Simulation summary

[r2SCAN meta-GGA] Ti5WPd4 (space group No. 123): spin wave stiffness = 588 meV Å², exchange stiffness = 2.1 pJ/m
[r²SCAN with spin–orbit coupling] YCo2NiGa4 (space group R-3m): magnetic anisotropy constant = 0.15 MJ/m³, magnetic anisotropy energy = 0.058 meV per magnetic atom
[r²SCAN with spin–orbit coupling] Sc6CrSb2 (space group P-62m): magnetic anisotropy constant = -0.0053 MJ/m³, magnetic anisotropy energy = -0.0068 meV per magnetic atom
[r²SCAN with hybrid band edges] amorphous Sc0.7Y0.3O1.5 on 4H-SiC (remark: a learned potential made the glass; this method failed a lab check: barrier for electrons): electron barrier = 0.539 eV
[r²SCAN+U] BaDyFe4O7 (space group No. 1): rms displacement at 298 K (Fe, a) = 0.107 Å, rms displacement at 298 K (Fe, b) = 0.100 Å, rms displacement at 298 K (Fe, c) = 0.100 Å, rms displacement at 298 K (O, a) = 0.112 Å, rms displacement at 298 K (O, b) = 0.111 Å, rms displacement at 298 K (O, c) = 0.107 Å
[HSE06 with spin–orbit coupling] Ca3C3Se (space group No. 187): undoped conductivity over relaxation time (900 K) = 8.5e-05 ×10¹⁸ per Ω m s
[r2SCAN meta-GGA] BaAuGa2Sn (space group No. 44), Au-197 Mossbauer data: quadrupole splitting (Au) = 0.88 mm/s, field gradient Vzz (Au) = 7.41 ×10²¹ V/m², field gradient's asymmetry (Au) = 0.89
[r²SCAN+U] Sr2NiIrO6 (space group No. 1): field gradient Vzz (Ir) = 1.49 ×10²¹ V/m², field gradient's asymmetry (Ir) = 0.54
[G0W0@PBE] Ruddlesden-Popper Sr2TiO4 (space group No. 139), using the r²SCAN-relaxed structure: calculated least direct gap = 4.08 eV
[r2SCAN meta-GGA] La2RhIrAl4 (space group No. 38), Ir-193 Mossbauer data: quadrupole splitting (Ir) = 4.80 mm/s, field gradient Vzz (Ir) = 30.5 ×10²¹ V/m², field gradient's asymmetry (Ir) = 0.35
[r²SCAN+rVV10 and r²SCAN] AgBi5S8 (space group F-43m): hole polaron mass = 3.0 m_e
[r²SCAN+rVV10] BiAuS2 (space group No. 8): field gradient Vzz (Au) = -45.0 ×10²¹ V/m², field gradient's asymmetry (Au) = 0.37, quadrupole coupling size (Au) = 595 MHz, highest NQR line (Au) = 304 MHz